| Compound | Space group | Case | Theory | Remark | Surface energy [J m-2] |
|---|---|---|---|---|---|
| Al1 Pt2 Ti1 | P4/mmm | (110) face, 4.0-Å-thick slab | HISS+SOC | doubtful: it includes the strain energy of another functional's geometry | 2.00 |